Calculated properties

Compound; System; Method; Surface energy [J/m2]
pyrochlore lutetium stannate; (110) slab; r2SCAN+U; 1.41